We ran r²SCAN on Y3Pt7Si4 (C2/m) and found that its ωp is 2.88 eV, its square root of the mean-square Fermi velocity is 4.10 ×10⁵ m/s, its ρ·λ is 25.5 ×10⁻¹⁶ Ω m², its lowest free-carrier plasma energy is 2.34 eV, its maximum Drude plasma frequency is 3.38 eV and its resistivity scaling figure of merit ρλ for the best axis is 17.6 ×10⁻¹⁶ Ω m².

When monoclinic Sn3Au5La2 (C2/c) is calculated with r²SCAN, the ωp is 3.37 eV, the square root of the mean-square Fermi velocity is 4.79 ×10⁵ m/s, the ρ·λ is 22.4 ×10⁻¹⁶ Ω m², the lowest free-carrier plasma energy is 3.29 eV, the maximum Drude plasma frequency is 3.47 eV and the resistivity scaling figure of merit ρλ for the best axis is 21.2 ×10⁻¹⁶ Ω m².